atomic N adsorbed on TiN(111), with a full layer of F in the places of the next N, θ = 1.08 nm⁻² by r2SCAN+rVV10 (remark: an idealized termination; a bond of the surface opens) => Q_Bader(adsorbate), net -1.45 e, ΔΦ 0.14 eV, absolute Hirshfeld spin moment of the adsorbate 0.00 μ_B